Calculated properties

GGA-PBEsol run on Cd₄MgTe₅ in I4̄m2, tetragonal, -2% biaxial strain in the (001) plane finished: lowest optical phonon at the zone centre (negative if imaginary) = 27.33 cm⁻¹
r2SCAN+D3(BJ) run on S in Cmcm, at 8 GPa finished: lowest optical phonon at the zone centre (negative if imaginary) = 104.1 cm⁻¹
r2SCAN meta-GGA run on Mg2AsH in R-3m finished: lowest optical phonon at the zone centre (negative if imaginary) = -419.5 cm⁻¹
GGA-PBEsol run on As₂Ba in P2₁/m, monoclinic, on the lattice of CaAs2 finished: lowest optical phonon at the zone centre (negative if imaginary) = 86.77 cm⁻¹
r2SCAN meta-GGA run on NbWRu6Si4 in I4/mmm, at 2 GPa finished: lowest optical phonon at the zone centre (negative if imaginary) = 48.75 cm⁻¹
SevenNet-l3i5 (machine-learned potential) run on MgPb2Se3 in P-3m1 finished: lowest optical phonon at the zone centre (negative if imaginary) = 39.51 cm⁻¹
GGA-PBEsol run on CSi₇ in I4̄2m, tetragonal, at 10 GPa finished: lowest optical phonon at the zone centre (negative if imaginary) = 126.4 cm⁻¹, mean lattice thermal conductivity at 300 K = 65.09 W/(m K), lattice thermal conductivity across the c axis at 300 K = 70.20 W/(m K), lattice thermal conductivity along the c axis at 300 K = 54.86 W/(m K), mean lattice thermal conductivity at 300 K with a single isotope of each element = 67.60 W/(m K)
HSE06 hybrid DFT run on AlBaCu₂ in R3̄m, rhombohedral finished: lowest optical phonon at the zone centre (negative if imaginary) = 53.97 cm⁻¹